Simulation summary

## H2O adsorbed on bare amorphous Al2O3, coverage 0.90 per nm², reacted: split into OH (on Al) and H (on O), 1 O-H bond opened
r2SCAN+rVV10 results
remark: not checked against measurements; one small patch, and a learned potential made the glass; other products may be lower
reactive adsorption energy relative to the gas-phase molecule (negative = exothermic): -2.18 eV

## the gas-phase dissociative ionization e⁻ + LiCp → Li + Cp⁺ + 2 e⁻
CCSD(T)//ωB97X-D3(BJ) results
remark: not checked against measurements
thermochemical onset at 0 K: 12.09 eV

## amorphous InGaZnO4 of low density (5.53 g/cm³), H atom (neighbours Zn at 1.62 Å (which has 3 O), Zn at 1.70 Å (4 O); nearest O at 2.48 and 2.66 Å) at interstitial H (charge -1; as H on metal; nearest metals Zn at 1.6 Å, Zn at 1.7 Å, In at 3.2 Å, In at 3.4 Å and Zn at 3.4 Å)
r²SCAN results
remark: such values missed their lab check, which had only other elements; a learned potential made the glass; usually not the lowest form at this charge
²H C_Q: 0.061 MHz
η_Q: 0.47

## amorphous Si3N4 with 4.3 NH2 and 4.3 NH per nm², HfI4 adsorbed on a full inhibitor layer of acetic acid (bound by AcOH + NH2* → C2H3O2* + NH3; 4.3 per nm²), less one molecule per cell,, 1.16 nm² cell, gas at 10 Pa
transition-state theory on rev-vdW-DF2//r2SCAN+rVV10 results
remark: not checked against measurements; one patch of a glass that a learned potential made; the slab has a lower form; with estimated vibrations
log10 θ_eq of the intact molecule at 250 °C, neglecting reactions: -0.6

## interstitial C at the asymmetric 48.9° grain boundary (1 -4 0)/(-10 -2 7) (Σ51) in bcc Mo, site ranked 3 of 123 from the most stable by a learned potential, 0.81 solute atoms per nm²
r2SCAN + Landauer transport results
remark: this method missed its lab check on pure metals' clean boundaries
added area-specific resistance vs. the undoped boundary: 0.037 fΩ m²
RA product: 1.06 fΩ m²
mean electron reflectance with the (1 -4 0) grain as the incident side: 57.2 %
mean electron reflectance with the (-10 -2 7) grain as the incident side: 55.1 %
area-normalised Landauer conductance, G/A: 0.5317 ×10¹⁵ S/m²

## C2H4 adsorbed on hydroxylated wurtzite ZnO(10-10), with 3.0 terminal OH, 3.0 bridging OH and 3.0 H2O per nm², coverage 0.75 per nm², intact
r2SCAN+rVV10 results
min. nonbonded d(C···H), C in adsorbate, H in surface: 2.56 angstrom
largest C-C bond length change, adsorbed minus free molecule: 0.002 angstrom
maximum adsorption-induced C–H bond length change: 0.002 angstrom

## O interstitial in amorphous In-Zn-O (In:Zn = 1:1), at a site where it rests at charge 0 as a peroxide ion, with O bonded to In at 2.19 Å, In at 2.23 Å, In at 2.30 Å, and O bonded to Zn at 1.99 Å, In at 2.27 Å, Fermi level at the conduction band minimum, against ½O2
r²SCAN results
remark: a learned potential made the glass; not checked against measurements, and a related check on crystals missed; one site in one model
defect formation energy E^f[X^q] for q = 0: 0.89 eV

## interstitial H near the interface of amorphous Al2O3 on β-Ga2O3(-201), amorphous Al2O3 layer, 5.3 Å away from interface 1, bonded to 1 oxygen when the charge is +1 and to 2 aluminum when it is -1
TASK results
remark: one site in one model; shallow levels aren't counted
stable charge with the Fermi level at the VBM of β-Ga2O3: 1 e
stable charge with the Fermi level at the CBM of β-Ga2O3: -1 e